Calculated properties

compound & case & functional & result \\
\hline
[BaCl(OH)(H2O)7](aq) & distorted tricapped trigonal prismatic, singlet & ωB97M-V/SMD//B3LYP-D4 with no outer waters & intrinsic atomic orbital charge on Ba 1.82 e; intrinsic atomic orbital charge on the Cl ligand -0.86 e; mean intrinsic atomic orbital charge per water ligand -0.05 e; intrinsic atomic orbital charge on the hydroxide ligand -0.59 e; intrinsic atomic orbital charge on the most positive H 0.424 e \\
[Ba(C2H4NO2)(H2O)8]⁺ in aqueous solution & distorted tricapped trigonal prismatic, singlet, ligand bound by 1 carboxyl O; ligand, in any protonation state: glycinate & ωB97M-V/SMD//B3LYP-D4 with no outer waters & intrinsic atomic orbital charge on Ba 1.83 e; intrinsic atomic orbital charge on the glycinate ligand -0.71 e; mean intrinsic atomic orbital charge per water ligand -0.01 e; intrinsic atomic orbital charge on the most positive H 0.423 e \\
[Ba(C3H2O4)(H2O)6](aq) & distorted dodecahedral, singlet, ligand bound by 2 carboxyl O; ligand, in any protonation state: malonate & ωB97M-V/SMD//B3LYP-D4 with no outer waters & intrinsic atomic orbital charge on Ba 1.83 e; intrinsic atomic orbital charge on the malonate ligand -1.80 e; mean intrinsic atomic orbital charge per water ligand -0.01 e; intrinsic atomic orbital charge on the most positive H 0.424 e \\